{"formula": "originally pristine wurtzite-type ZnO(10-10) surface carrying 6.0 H adatoms per nm²", "case": "1.34 nm^2 surface supercell", "xc": "r²SCAN+rVV10", "remark": "from a provisional projection", "avg. ICOHP (O–Zn back bonds, intact), before modification, surface O binding 1 added H [eV]": -2.56, "mean ICOHP per intact O–Zn back bond in the modified surface, surface O carrying 1 added H [eV]": -1.57}